Formula	Symmetry	Functional	Result	measured
K1 Ni2 O4	P-1	r2SCAN+U shifted to the HSE06 gap	RI at 589 nm (close to the ab-plane normal) 2.16; refractive index at 589 nm for light polarized at 16° to b 2.67; refractive index at 589 nm for light polarized at 19° to a 2.88	-
C5H5BClNO2	P21/c	r2SCAN+rVV10 shifted to the HSE06 gap	real part of the refractive index for E ∥ b at 589 nm 1.58; RI at 589 nm (close to the ab-plane normal) 1.82; refractive index at 589 nm for light polarized at 10° to a 1.94	-
C16H11AgN4O3	#2	r2SCAN+rVV10 shifted to the HSE06 gap	refractive index at 589 nm for light polarized at 22° to a 1.60; RI (λ = 589 nm, close to the ac-plane normal) 1.83; refractive index at 22° from [001] at a wavelength of 589 nm 2.72	-
RbK2TaTe4	I-42m	r2SCAN+rVV10 shifted to the HSE06 gap	n(E ⊥ c) at 589 nm 2.91; RI at 589 nm (along c) 2.87	-
Na$_2$Ni(C$_5$O$_5$)$_2$·6H$_2$O	P-1	r2SCAN+U+rVV10 shifted to the HSE06 gap	refractive index at 589 nm for light polarized at 21° to a 1.48; refractive index at 41° from [001] at a wavelength of 589 nm 2.40; refractive index at 49° from [001] at a wavelength of 589 nm 2.46	-
fergusonite-type neodymium tantalate	-	r2SCAN shifted to the HSE06 gap	real part of the refractive index for E ∥ b at 589 nm 2.04; refractive index at 589 nm for light polarized at 56° to a 2.04; refractive index at 16° from [001] at a wavelength of 589 nm 2.12	-
C$_{38}$H$_{30}$Ge$_2$O$_2$Pt	P-1	r2SCAN+rVV10 shifted to the HSE06 gap	refractive index at 12° from [001] at a wavelength of 589 nm 1.90; refractive index at 589 nm for light polarized at 37° to a 1.93; refractive index at 589 nm for light polarized at 57° to a 2.00	-
FrAgF6	R-3m	r2SCAN shifted to the HSE06 gap+SOC	n(E ⊥ c) at 589 nm 1.98; RI at 589 nm (along c) 1.86	-
GdDyCCl2	P3m1	r2SCAN+rVV10 shifted to the HSE06 gap	n(E ⊥ c) at 589 nm 2.42; RI at 589 nm (along c) 2.57	-
I2 Pb3 Te2	C2/m	r2SCAN+rVV10 shifted to the HSE06 gap	refractive index at 22° from [001] at a wavelength of 589 nm 3.60; refractive index at 589 nm for light polarized at 13° to a 4.61; real part of the refractive index for E ∥ b at 589 nm 5.55	-
H6 Ir1 Pb1 Rb1	P3m1	r2SCAN shifted to the HSE06 gap	n(E ⊥ c) at 589 nm 2.43; RI at 589 nm (along c) 2.06	-
CsK2PtO2	Pnnm	r2SCAN+rVV10 shifted to the HSE06 gap	index of refraction for a-polarized light (589 nm) 1.92; real part of the refractive index for E ∥ b at 589 nm 2.01; RI at 589 nm (along c) 1.86	-
InSnF4	P-1	r2SCAN shifted to the HSE06 gap	refractive index at 589 nm for light polarized at 46° to a 1.87; refractive index at 12° from [001] at a wavelength of 589 nm 1.93; refractive index at 589 nm for light polarized at 46° to b 2.01	-
As2 Ce1 Mn1 O8	I-4m2	r2SCAN+U shifted to the HSE06 gap	n(E ⊥ c) at 589 nm 2.05; RI at 589 nm (along c) 2.17	-
As2 Ca1 O6	P-31m	r2SCAN shifted to the HSE06 gap	n(E ⊥ c) at 589 nm 1.85; RI at 589 nm (along c) 1.79	refractive index 1.629 (at 589 nm, least principal value)
C22H20CuN4O6	P-1	r2SCAN+rVV10 shifted to the HSE06 gap	refractive index at 589 nm for light polarized at 44° to a 1.64; refractive index at 589 nm for light polarized at 6° to b 1.84; refractive index at 37° from [001] at a wavelength of 589 nm 1.84	-
AlSbO$_4$ (aluminum antimonate)	Cmmm	r2SCAN shifted to the HSE06 gap	index of refraction for a-polarized light (589 nm) 1.91; real part of the refractive index for E ∥ b at 589 nm 1.84; RI at 589 nm (along c) 1.92	-
Bi1 Cs1 O6 Te1	P312	r2SCAN shifted to the HSE06 gap	n(E ⊥ c) at 589 nm 1.92; RI at 589 nm (along c) 1.81	-
Al1 As1 Ba2 Se5	Pnma	r2SCAN+rVV10 shifted to the HSE06 gap	index of refraction for a-polarized light (589 nm) 2.57; real part of the refractive index for E ∥ b at 589 nm 2.66; RI at 589 nm (along c) 2.63	-
B2 Mn4 O25 S6	P-3	r2SCAN+U shifted to the HSE06 gap	n(E ⊥ c) at 589 nm 1.63; RI at 589 nm (along c) 1.65	-
Ag1 Br1 Cl3 Rb2	Amm2	r2SCAN+rVV10 shifted to the HSE06 gap	index of refraction for a-polarized light (589 nm) 1.60; real part of the refractive index for E ∥ b at 589 nm 1.48; RI at 589 nm (along c) 1.60	-
Cu2 F8 Ti1	C2/m	r2SCAN shifted to the HSE06 gap	RI at 589 nm (along c) 1.63; refractive index at 589 nm for light polarized at 3° to b 1.65; n(589 nm) nearly ⊥ bc 1.65	-
As1 Be1 K1	Pnma	r2SCAN shifted to the HSE06 gap	index of refraction for a-polarized light (589 nm) 2.43; real part of the refractive index for E ∥ b at 589 nm 3.04; RI at 589 nm (along c) 2.62	-
Cr1 Mg1 Ni1 O9 P2	Pnma	r2SCAN+U shifted to the HSE06 gap	index of refraction for a-polarized light (589 nm) 1.89; real part of the refractive index for E ∥ b at 589 nm 1.80; RI at 589 nm (along c) 2.06	-
KCaCoCl5	C2/c	r2SCAN+U+rVV10 shifted to the HSE06 gap	n(589 nm) nearly ⊥ bc 1.65; real part of the refractive index for E ∥ b at 589 nm 1.66; refractive index at 8° from [001] at a wavelength of 589 nm 1.67	-
C$_{12}$H$_{10}$N$_2$NiO$_4$	C2/c	r2SCAN+rVV10 shifted to the HSE06 gap	real part of the refractive index for E ∥ b at 589 nm 1.64; refractive index at 44° from [001] at a wavelength of 589 nm 1.65; refractive index at 589 nm for light polarized at 44° to a 1.75	-
C$_4$H$_{10}$CdN$_6$OS$_2$	P2/c	r2SCAN+rVV10 shifted to the HSE06 gap	real part of the refractive index for E ∥ b at 589 nm 1.68; refractive index at 3° from [001] at a wavelength of 589 nm 1.83; n(589 nm) nearly ⊥ bc 1.90	-
KYb(BH4)4	C2/c	r2SCAN shifted to the HSE06 gap	real part of the refractive index for E ∥ b at 589 nm 1.48; refractive index at 589 nm for light polarized at 14° to a 1.48; refractive index at 14° from [001] at a wavelength of 589 nm 1.49	-
Cs2Na2ThO4	C2/m	r2SCAN shifted to the HSE06 gap	refractive index at 3° from [001] at a wavelength of 589 nm 1.79; real part of the refractive index for E ∥ b at 589 nm 1.82; n(589 nm) nearly ⊥ bc 1.88	-
Co1 O9 Sr3 Ta2	P-3m1	r2SCAN+U shifted to the HSE06 gap	n(E ⊥ c) at 589 nm 2.10; RI at 589 nm (along c) 2.08	-
Cs2RbMnCl6	I4/mmm	r2SCAN+U+rVV10 shifted to the HSE06 gap	n(E ⊥ c) at 589 nm 1.75; RI at 589 nm (along c) 1.62	-
Na3Ca3AlSb4	P63mc	r2SCAN+rVV10 shifted to the HSE06 gap	n(E ⊥ c) at 589 nm 3.52; RI at 589 nm (along c) 3.40	-